[r²SCAN] Rb3TlRu2O8 [P-3m1]: ab-plane effective electron mass = 3.2 m_e
[r²SCAN+rVV10] Ba2GeSe2S2 [P21/m]: stiffness matrix element C46 = -2.2 GPa